Calculated properties

Within r2SCAN, clinoenstatite (MgSiO₃) is found to have a total magnetic moment per atom of 0.00 μB/atom.
Within r2SCAN with spin-orbit coupling, SrCa₃O₄ (space group Pm-3m) is found to have a CB-edge spin splitting Δc from r2SCAN of 0.000 meV, a coefficient of the k-linear term in the conduction-band-edge spin splitting calculated with r2SCAN of 0.00 eV Å, a relative weight of the Rashba component in the r2SCAN conduction-band-edge spin texture of 0.00 % and a r2SCAN VBM valley splitting of 0.000 meV.
Within HSE06 with spin-orbit coupling where it matters, averaged at 300 K, over all directions, zincblende ZnS is found to have a ⟨mh*⟩ (HSE06) of 0.85 m0. Experiment gives it a hole mass of 0.59 m_e (zincblende, 300 K).
Within r2SCAN, ZrMn₂ (space group P6₃/mmc) is found to have a theoretical density of 6.68 g/cm³, a decomposition energy (negative if stable) of -69 meV/atom, an E_coh per atom of 4.21 eV atom⁻¹ and a D(EF) of 0.49 per eV per atom.
Within r2SCAN+rVV10, Th6Mn23-type Hf₆Co₂₃ is found to have an elastic shear modulus of 96 GPa and a modulus of elasticity of 247 GPa.
A neutral Al vacancy in Al3BC3 (space group P63cm) was studied in r2SCAN, where its net magnetic moment of the vacancy supercell relative to the pristine supercell equals 1 μ_B.
Cu₂GaAlO₄ (space group P-3m1) was studied in r2SCAN+rVV10, where its theoretical density equals 5.80 g/cm³, its decomposition energy (negative if stable) equals 9 meV/atom and its E_coh per atom equals 5.23 eV atom⁻¹.
Within r2SCAN, a (10-1)-oriented SnNbO₄ surface (space group Cm) is found to have a surface energy γ of 0.61 J/m².
Within the study of a defect (r2SCAN, against HSE06's band edges), interstitial Ga in YBiO3 (space group R3c) is found to have an E_form (mid-gap Fermi level, growth conditions favoring the defect) of 3.26 eV and a ΔEf of the interstitial (EF at mid-gap, μ of the pure element) of 1.10 eV.
hexagonal ZnIn₂S₄ (space group P-3m1) was studied in r2SCAN+rVV10, where its total magnetic moment per atom equals 0.00 μB/atom.
Within HSE06, LaBiO₂I₂ (space group Pmma) is found to have a calculated direct band gap of 3.60 eV.
MgHgTe₂ (space group R3m) was studied in HSE06, where its calculated energy gap equals 1.03 eV.
a (100)-oriented cubic NiP₂ surface was studied in RPBE, where its DFT-RPBE adsorption energy E_ads of C equals 3.371 eV.
Co on Ga's site in CuBe2GaS4 (space group I-42m) was studied in r2SCAN, against HSE06's band edges, where its acceptor CTL w.r.t. VBM equals 1.02 eV and its deepest defect energy level (above the VBM or below the CBM, whichever is closer) equals 1.02 eV.
Within r2SCAN, Y3IrO6 (space group R-3) is found to have a total magnetic moment per atom of 0.00 μB/atom.
CuIn3Sb2Te2 (space group P-4m2) was studied in the study of doping limits (r2SCAN+rVV10, against HSE06's band edges), where its n-type doping limit below the conduction band minimum equals -0.18 eV.